bare NiSi (010) substrate (Pnma axes, b < a, c), surface Ni atom (bonded to H and 4 Si, and to Ge of the adsorbate; 0.3 Å above the adsorbate-free surface's top heavy atom) beside intact adsorbed GeH4, coverage 0.89 per nm²; RPBE ΔSCF on r2SCAN+rVV10 geometries (remark: its lab check passed, but had no case like this; the thin slab distorts; the surface is metastable, as it has a lower form; partly dissociated, with a bond stretched by over 18%; its calibration, in a metal, may not carry over; at best metastable, as a reacted form is lower); core-level Ni 2p3/2 binding energy (from the Fermi level, calibrated to one measured line): 853.46 eV
bare (110) face of NiAl, surface Ni atom (bonded to 6 Al and 4 Ni, and to C of the adsorbate; level with the adsorbate-free surface's top heavy atom) beside reacted Mo(CO)6 (split into C5MoO5 (on Al and Ni) and CO (on Ni)), coverage 1.08 per nm²; PBEsol ΔSCF on r2SCAN+rVV10 geometries (remark: its lab check passed, but had no case like this; other products may be lower); core-level Ni 2p3/2 binding energy (from the Fermi level, calibrated to one measured line): 853.68 eV; core-level Ni 2p3/2 binding-energy shift (relative to the substrate's own line): 0.81 eV